Calculated properties

compound  space group  functional  remark  highest phonon wavenumber at q = 0 (without LO–TO splitting) [cm-1]
ordered Cd0.5Mg0.5S0.5Se0.5  P-4m2  PET-OMAD-S (machine-learned potential)  without LO-TO splitting  345